Simulation summary

| formula | symmetry | case | functional | remark | result |
|---|---|---|---|---|---|
| tetragonal C1 Mg1 N2 | I-42d | - | r2SCAN | - | vibrational free energy (50 K) 110 meV/atom; vibrational free energy (100 K) 109 meV/atom; vibrational free energy (200 K) 101 meV/atom; vibrational free energy (298 K) 87 meV/atom; vibrational free energy (600 K) 14 meV/atom; vibrational free energy (1000 K) -132 meV/atom |
| BaCuTeF | P4/nmm | holes | r2SCAN + spin-orbit coupling | The undoped crystal's own electrons and holes change the coefficient by 10 μV/K or more up to 10¹⁸ per cm³ at 900 K, and the second set's often at heavier doping and lower temperature too. Those values hang on the gap, and on giving electrons and holes the same relaxation time. r2SCAN usually makes a gap too narrow. HSE06 gives these bands a gap of 1.72 eV | Seebeck coefficient at 600 K (doping 1e+18 per cm³) 576 μV/K; Seebeck coefficient at 600 K (doping 1e+19 per cm³) 378 μV/K; Seebeck coefficient at 600 K (doping 1e+20 per cm³) 190 μV/K; Seebeck coefficient at 600 K (doping 1e+21 per cm³) 78 μV/K |